Computed values

Calculations on As3 Bi1 Mg4 Rb4 (I4mm, tetragonal) with SCAN+rVV10 (remark: doubtful) yield a hole effective mass (harmonic mean over directions) of 0.569 m₀.
Calculations on the (110) Cl6 Cs2 Ru1 surface (Fm-3m, cubic) (film thickness 10.7 Å) with HSE yield an E_vac − E_CBM of 5.4 eV.
Calculations on Co6 Cr1 Ge3 Mn2 (C2/m, monoclinic) with GGA-PBEsol yield a magnetization M of 1.2 Bohr magnetons per atom.
Calculations on the (110) surface of La2RhPdGe4 (Amm2) (7.7 Å film) with HSE (remark: doubtful: it includes the strain energy of another functional's geometry) yield a surface energy per unit area of 1.2 J/m².